Task: estimate the r²SCAN-D4//ωB97X-D3(BJ) result for the gas-phase dissociative ionization e⁻ + SiCl(OH)2 → Si(OH)2 + Cl⁺ + 2 e⁻ (remark: not checked against measurements).
Answer: thermochemical threshold energy at 0 K 16.08 eV

Q: What does LC-ωPBE-D3(BJ)/SMD//B3LYP-D4 with no outer waters give for the aqueous conversion of [WOCl2(OH)(H2O)2] (distorted octahedral, doublet) to [WOCl2(OH)(H2O)] (square pyramidal, doublet) (equation balanced using liquid H2O) (remark: not checked against measurements)?
A: The standard Gibbs energy change at 25 °C is 18.5 kJ/mol.

Task: estimate the a collision-limit estimate on ωB97M-V//PBE0-D3(BJ) result for the gas-phase reaction TaCl4(NHEt) → TaCl4 + NHEt (remark: not checked against measurements).
Answer: log10 of an upper bound on the high-pressure rate constant in s⁻¹ (200 °C) -16.1, log10 of an upper bound on the high-pressure rate constant in s⁻¹ (300 °C) -9.9 and log10 of an upper bound on the high-pressure rate constant in s⁻¹ (400 °C) -5.6

Task: estimate the harmonic transition-state theory on optB88-vdW//rev-vdW-DF2 result for the reaction SiIOCH3* → CH3O* + SiI* on Si-terminated NbSi2(10-12) (remark: the same calculation in rev-vdW-DF2 missed its lab check on barriers; a pose with a barely broken bond is lower; the barrier may be too low, as DFT didn't follow the whole path).
Answer: log10 of the backward rate constant in s⁻¹ (300 °C, per site at unit coverages) 5.9

Q: What does r²SCAN+rVV10 give for an m-ZrO₂ (010) slab in vacuum (P21/c, 6 cation layers) (1 O replaced by 2 Cl apiece on each surface per 27 Å² cell) (remark: not checked against measurements)?
A: The surface energy (mean of both faces, relative to the crystal and free HCl and H2O at 0 K) is 1.14 J/m2, the energy relative to the bulk monoclinic (P21/c) phase and free HCl and H2O at 0 K is 318.2 meV per cation, the energy change from the bare film (per O replaced by 2 Cl, taking up HCl and giving off H2O, negative if favorable) is -0.770 eV, the magnitude of the difference between its faces' vacuum levels is 0.00 eV and the change in ionisation energy from the bare film (from the bulk band edge, mean of both faces) is 0.50 eV.

Task: estimate the rev-vdW-DF2 result for SiH₃N(CH₃)₂ adsorbate on Mo₃Si(110), Si-terminated (remark: this method missed its lab check).
Answer: adsorption energy (negative if bound) -2.26 eV and formation energy (against CH4(g), NH3(g), SiH4(g) and H2(g)) -0.64 eV

Task: estimate the B3LYP-D4/C-PCM result for the second intermediate in the aqueous cleavage of the Si-O bond of Si(OSiH3)2(OH)-OSiH3 (a cluster model of SiO2) by water (helped by H2SO4) (3 further explicit waters, etchant at 1 mol/L, its parts already together, associative path; at this point: adduct).
Answer: Si-O distance (bond to the leaving group) 1.897 Å

Task: estimate the LAK on r²SCAN geometries result for a Zn atom (neighbours O at 1.92, 1.94, 2.01 and 2.04 Å; H at 1.75 Å; nearest metal Ga at 2.91 Å; 1.75 Å from the defect) at interstitial H (charge 0; as H on metal; nearest metals Zn at 1.7 Å, Zn at 1.8 Å, In at 2.9 Å, In at 3.3 Å and In at 3.5 Å) in amorphous phase of In-Ga-Zn-O with 2:1:2 cation stoichiometry (remark: a learned potential made the glass; the structure isn't a minimum in HSE06; this form is never the stable one in HSE06).
Answer: net s spin on the atom (in its PAW sphere) -0.013 electrons, net p spin on the atom (in its PAW sphere) -0.004 electrons and net d spin on the atom (in its PAW sphere) 0.101 electrons

Q: What does r²SCAN+rVV10 give for initially clean amorphous InGaZnO₄ with 15.5 adsorbed H atoms per nm² (periodic surface cell, 1.16 nm² in area) (remark: a rebuilt layer, which a real surface needn't reach; electrons probably enter the slab's conduction band, so it's sensitive to the cell and method; one patch of a glass that a learned potential made)?
A: The mean Bader charge before the modification (surface Ga bonded to 1 H of the added atoms) is 1.92 e, the mean Bader charge after the modification (surface Ga bonded to 1 H of the added atoms) is 1.68 e, the mean length of the intact back bonds to O before the modification (surface Ga bonded to 1 H of the added atoms) is 1.880 Å and the mean length of the intact back bonds to O after the modification (surface Ga bonded to 1 H of the added atoms) is 1.909 Å.

Q: What does RPBE//rev-vdW-DF2 give for Al(C₂H₅)₂I* → Al(C₂H₅)I* + C₂H₅* on Al/Sc-terminated Al₃Sc(111) (remark: this method puts whole depositions too far uphill; an adsorbate has partly split)?
A: The reaction energy (each species adsorbed separately) is 0.02 eV.

Q: What does r²SCAN ΔSCF on r²SCAN+rVV10 geometries give for a surface O atom (bonded to Si, and to Al of the adsorbate; 0.3 Å below the adsorbate-free surface's top heavy atom) beside the adsorbed product of the step O-AlMe(OiPr)* + O3 → O-Al(OiPr)(OOOMe)* (earlier: AlMe2(OiPr) monomer binds at O-H and loses Me as CH4) on α-cristobalite SiO₂ (101) with silanol number αOH = 4.9 nm⁻² (single silanols) (at a coverage of 0.61/nm²) (remark: its lab check passed, but had no case like this; the product may have lower forms)?
A: The core-level O 1s binding energy (from the vacuum level of the adsorbate-free surface, calibrated to one measured line) is 537.15 eV, the core-level O 1s binding-energy shift (relative to the substrate's own line) is -0.83 eV, the initial-state part of the O 1s shift (relative to the substrate's own line) is -0.77 eV and the final-state (screening) part of the O 1s shift (relative to the substrate's own line) is -0.06 eV.

Q: What does HSE06 give for the O–H complex (O_N–Hᵢ) in sinoite (Si₂N₂O) (minimum-energy configuration at every charge state) (remark: not checked against measurements)?
A: The lowest principal value of the elastic dipole (positive if it expands the crystal) (charge 0) is -3.5 eV, the middle principal value of the elastic dipole (positive if it expands the crystal) (charge 0) is 1.4 eV and the highest principal value of the elastic dipole (positive if it expands the crystal) (charge 0) is 11.7 eV.

Task: estimate the rev-vdW-DF2 result for SiO adsorbed on Si-terminated t-WSi₂(112).
Answer: shortest bond from adsorbate O to surface Si 1.67 Å, shortest bond from adsorbate Si to surface Si 2.62 Å, shortest bond from adsorbate Si to surface W 3.13 Å and O-Si bond length within the adsorbate 1.74 Å

Task: estimate the PBEsol result for MnP-type ZrTe (r2SCAN-relaxed structure, b < c < a).
Answer: ballistic conductance per area (across the (111) plane) 0.222 ×10¹⁵ S/m²

Task: estimate the PBE0-D3(BJ)//ωB97X-D3(BJ) result for the gas-phase ion-pair formation e⁻ + HfF(NMe2) → HfF⁺ + NMe2⁻ + e⁻ (remark: not checked against measurements).
Answer: thermochemical threshold energy at 0 K 10.54 eV

Q: What does ωB97X-D3(BJ) give for the gas-phase protolysis WO2Cl2 + HCOOH → WO2(HCOO)Cl + HCl?
A: The W-O distance (new bond in the first product) is 2.13 Å, the W-O Mayer bond order (new bond in the first product) is 1.04, the Hirshfeld charge on the W in the first product is 0.81 e, the H-Cl distance (new bond in the second product) is 1.28 Å and the H-Cl Mayer bond order (new bond in the second product) is 0.99.

Task: estimate the LDA result for monoclinic (P21/c) HfO2 with Bi on 6.25% of the cation sites and compensating vacancies on 1.56% of the O sites (stress-free, one quasi-random Hf30Bi2O63 cell) (remark: not checked against measurements).
Answer: mean optical permittivity 5.12

Q: What does transition-state theory with Eckart tunneling on CCSD(T)//ωB97X-D3(BJ) give for the homogeneous gas reaction MoO₂I₂ + SiCl₂ → MoO₂(SiCl₂I)I (bond insertion) (remark: the same calculation in ωB97M-V missed its lab check on rates; a lower saddle may exist; overstated, as the saddle lies below the reactants; may be far slower at low pressure; its basis overbinds saddles with such heavy atoms, so the barrier is probably too low)?
A: The log10 of the rate constant in cm³ molecule⁻¹ s⁻¹ (100 °C, high-pressure limit) is -9.6, the log10 of the rate constant in cm³ molecule⁻¹ s⁻¹ (200 °C, high-pressure limit) is -9.6, the log10 of the rate constant in cm³ molecule⁻¹ s⁻¹ (300 °C, high-pressure limit) is -9.9 and the log10 of the rate constant in cm³ molecule⁻¹ s⁻¹ (400 °C, high-pressure limit) is -10.6.

Task: estimate the HSE06+D3(BJ)//r²SCAN+rVV10 result for Al6 cluster on freestanding monolayer MoS₂ with one in 16 top S atoms missing (lowest-energy geometry found, no chemical reaction with the support) (remark: the same calculation in r2SCAN+rVV10 missed its lab check).
Answer: binding energy per atom against free atoms (positive if bound) 3.00 eV

Q: What does scalar-relativistic r²SCAN give for the B + Au system (two neutral atoms in free space) (lowest potential curve found, separated-atom asymptote set to zero) (remark: not checked against measurements)?
A: The interaction energy (1.1 Å apart) is 23.87 eV, the interaction energy (1.2 Å apart) is 12.84 eV, the interaction energy (1.3 Å apart) is 5.944 eV, the interaction energy (1.4 Å apart) is 1.631 eV, the interaction energy (1.5 Å apart) is -1.026 eV and the interaction energy (1.6 Å apart) is -2.603 eV.

Task: estimate the HSE06 result for Ba on C's site in 4H-SiC (space group P63mc) (on the 2b site with 4 Si neighbours at a mean 1.88 Å, with the pure elements as reservoirs) (remark: an unsure finite-size correction; not checked against measurements).
Answer: formation energy with Fermi level at valence band top (charge +5) 7.28 eV

Task: estimate the r²SCAN+rVV10//rev-vdW-DF2 result for the reaction C2H2* → 2 CH* on Al-terminated γ-TiAl(110) (remark: not checked against measurements; the slab's lower magnetic state isn't used).
Answer: reaction energy (each species adsorbed separately) -0.55 eV

Task: estimate the r²SCAN+rVV10//rev-vdW-DF2 result for the reaction CH3CCH3* → CH3CCH2* + H* on Si-terminated C54-TiSi2(111) (remark: not checked against measurements).
Answer: reaction energy (each species adsorbed separately) -0.31 eV

Q: What does PBE0-D3(BJ)//ωB97X-D3(BJ) give for the gas-phase dissociative electron attachment e⁻ + CuH(vtms) → CuH⁻ + SiMe3(vinyl) (vtms: vinyltrimethylsilane) (remark: not checked against measurements)?
A: The thermochemical threshold energy at 0 K is 0.80 eV.